crystal  case  theory  remark  solution energy (taking up rock-salt CaO and giving off monoclinic HfO2) [eV per Ca]
free-standing (001) slab of polar orthorhombic (Pca21) HfO2 with 6 cation layers  polarization along c, 1×2 surface cell, positive and negative polar surfaces bearing 2 OH⁻ and 2 H⁺ respectively, Ca-doped (1 on Hf sites, with 1 O vacancy, per 52 Å² cell), dopants in the surface cation layer on the positive side  r2SCAN+rVV10  not checked against measurements  -0.543